{"compound": "Ir2Cu2Pd", "space_group": "R-3m", "method": "PBEsol", "calculated VBM–CBM gap [eV]": 0.00}
{"compound": "BeHgZn2S4", "space_group": "R3m", "method": "LDA (VWN)", "calculated VBM–CBM gap [eV]": 0.82}